When a Ga atom (bonded to 4 O; 3.92 Å from the defect) at an O vacancy holding one H (charge +1; as H on metal; the missing O was bonded to 2 In and 1 Zn; nearest metals Zn at 1.8 Å, In at 2.1 Å, In at 2.1 Å, Ga at 3.3 Å and Zn at 3.5 Å) in InGaZnO<sub>4</sub> (amorphous, quench rate = 3 K/ps) is calculated with LAK on r²SCAN geometries (remark: such values missed their lab check; a learned potential made the glass), the ⁷¹Ga quadrupolar coupling constant C_Q is -13.4 MHz.

When the ligand transfer F* + Hacac → acac* + HF, which hands acac to a top Si atom (originally bonded to 3 O and 1 F) on α-cristobalite SiO<sub>2</sub>(101) with 4.9 F atoms per nm² (periodic surface cell, 1.63 nm² in area) is calculated with HSE06-D3(BJ)//r²SCAN+rVV10 (remark: not checked against measurements), the E<sub>ads</sub> of the reactant prior to reaction (more negative = stronger binding) is -0.52 eV, the reaction energy from the separated reactants to the adsorbed products, before desorption is 0.31 eV and the net reaction energy including product desorption, relative to the separated reactants, for the lowest-energy surface form found is 0.40 eV.